Calculated properties

| Formula | Symmetry | Case | Method | net spin moment [Bohr magnetons per atom] |
|---|---|---|---|---|
| PdCoFe10 | C2/m | [010] axis strained by +2%, remaining dimensions unchanged | HSE06 | 2.61 |